Simulation summary

At the r²SCAN level, cubic ZnRu2Ta (Fm-3m) shows a wavelength of the dip in reflectivity of 470 nm and a reflectivity at the bottom of the spectral dip of 45 %.
According to r²SCAN+rVV10, orthorhombic C4H6CuO5 (Pmn21) has a first-order pressure coefficient of the electronic gap of 0.6 meV/GPa, a calculated band-gap deformation potential dE_g/d ln V of -0.01 eV, a calculated derivative of the smallest direct gap with respect to ln V of -0.08 eV, a d ln μ/d ln V of the magnetic moment μ of 0.02 and a K of 18.9 GPa.
According to r²SCAN + spin-orbit coupling, CsTlSiF6 (P312) has a r2SCAN+SOC band gap of 4.78 eV.
At the r²SCAN level, rhombohedral IrSrAs2 (R-3m) shows an Ir–As nearest-neighbor distance of 2.55 Å and a Sr–As nearest-neighbor distance of 3.07 Å.